{"formula": "baddeleyite (ZrO2)", "case": "substitutional Ta on the Zr site (TaZr), charge +1, atom: Zr with 7 O at 2.05 to 2.25 Å, 3.9 Å from the defect", "xc": "HSE06 ΔSCF on r²SCAN geometries", "remark": "such values missed their lab check, which had only other elements", "core-level Zr 3d binding-energy shift (relative to the perfect crystal) [eV]": 0.26}